At the PBEsol on r2SCAN+rVV10 geometries level, an isolated slab with 4 metal-atom layers built from bulk ferroelectric Pca21 ZrO2 in the (101) orientation (polar axis [001], no adsorbates) (remark: not checked against measurements) shows a parent-crystal ΔE vs. bulk monoclinic (P21/c) of 52.3 meV per cation and a vacuum level of the positively polarized surface relative to the negatively polarized surface of -0.91 eV.

According to r2SCAN on r2SCAN+rVV10 geometries, an isolated slab with 3 metal-atom layers built from bulk ferroelectric Pca21 Hf0.5Zr0.5O2 in the (111) orientation (polarization along the c axis, alternating Hf/Zr layers, bare surfaces) (remark: not checked against measurements) has a parent-crystal ΔE vs. bulk monoclinic (P21/c) of 54.6 meV per cation and a vacuum level of the positively polarized surface relative to the negatively polarized surface of -0.88 eV.

At the one-shot HSE06 on r2SCAN+rVV10 orbitals and geometries level, a free-standing (011)-oriented film of polar orthorhombic HfO2 (Pmn21, 5 cation layers thick) (indexed with a = 3.4 Å, b = 5.1 Å, c = 3.8 Å, no adsorbates, positive and negative faces defined by the polarization of the unrelaxed slab) (remark: not checked against measurements) shows a parent-crystal ΔE vs. bulk monoclinic (P21/c) of 136.2 meV per cation.